DFT results

Calculations on a substitutional Cd impurity at the In site (Cd_{In}) (11-fold site) in trigonal Cu2In3 (P-3m1, trigonal) (1 out of 18) with r2SCAN+D3(BJ) yield a substitution energy E_sub of -0.2 eV. With optB88-vdW, we obtain for a substitutional Ge impurity at the Al site (Ge_{Al}) (site 2 of 3) in triclinic InGaAl3P5 (P1, triclinic) (1 out of 12) (remark: doubtful: it includes the strain energy of another functional's geometry) a substitution energy E_sub of 2.3 eV. Calculations on a substitutional Cd impurity at the In site (Cd_{In}) (5-fold site) in triclinic Sr3In7Ga4 (P-1, triclinic) (1 out of 14) with PET-MAD-S 1.6 (machine-learned potential) yield a substitution energy E_sub of 0.1 eV. With SevenNet-0 (machine-learned potential), we obtain for a substitutional In impurity at the Ni site (In_{Ni}) in cubic Ni3Si (Pm-3m, cubic) (1 out of 24) a substitution energy E_sub of 1.4 eV. Calculations on Li substituting for Ga in SC16 GaAs (Pa-3) (1 in 32) with PET-OMAD-S (machine-learned potential) yield a substitution energy E_sub of 0.1 eV. With HSE06+D3(BJ), we obtain for a substitutional Rh impurity at the As site (Rh_{As}) (6-fold site) in monoclinic As2Se3 (C2/m, monoclinic) (1 out of 12) (remark: doubtful: it includes the strain energy of another functional's geometry) a substitution energy E_sub of -1.6 eV. Calculations on a substitutional I impurity at the Te site (I_{Te}) (site 2 of 4) in trigonal InGa7Te4S4 (P3m1, trigonal) (1 out of 12) with PET-OMAD-S+D3(BJ) (machine-learned potential) yield a substitution energy E_sub of 0.0 eV. Calculations on a substitutional Bi impurity at the Sc site (Bi_{Sc}) (next to 3 Si and 3 Te) in rhombohedral Sc8Si3Te4Se (R-3m, rhombohedral) (1 out of 16) with r2SCAN yield a substitution energy E_sub of 2.9 eV. With r2SCAN+rVV10, we obtain for a substitutional Pb impurity at the Ti site (Pb_{Ti}) in LiNbO3-type ZnTiO3 (R3c, rhombohedral) (1 out of 8) a substitution energy E_sub of 7.5 eV. Calculations on a substitutional Mg impurity at the Ag site (Mg_{Ag}) in orthorhombic Y5Rh2Ag (Fmmm, orthorhombic) (1 out of 4) with PET-OMat-S (machine-learned potential) yield a substitution energy E_sub of 0.8 eV. Calculations on a substitutional S impurity at the Te site (S_{Te}) (site 1 of 2) in hexagonal TiTe2 (P63mc, hexagonal) (1 out of 16) with r2SCAN+D3(BJ)-ATM yield a substitution energy E_sub of -1.1 eV. Calculations on a substitutional Bi impurity at the Cd site (Bi_{Cd}) (next to 3 S and 1 Se) in triclinic MgCd3S3Se (P1, triclinic) (1 out of 12) with r2SCAN+rVV10 yield a substitution energy E_sub of 2.4 eV.